DFT-PBEsol gives Fe_Al in Nb2AlC MAX phase in P63/mmc (doped with 12.5% iron) a N(E) within ~0.4 eV of EF of 0.433 states/eV per atom, a spin polarization around the Fermi energy of -3.34 % and a maximum atom-resolved spin moment of 2.777 μ_B.
SOGGA11 predicts that Al substituting for Ni in TiNiP in Pnma (1 in 8) has a N(E) within ~0.4 eV of EF of 0.627 states/eV per atom.
HISS gives TiPtPd in Pnma a N(E) within ~0.4 eV of EF of 0.385 states/eV per atom.
HISS predicts that Co substituting for Fe in FeAlGe in P42/mmc (1 in 8) has a N(E) within ~0.4 eV of EF of 0.353 states/eV per atom.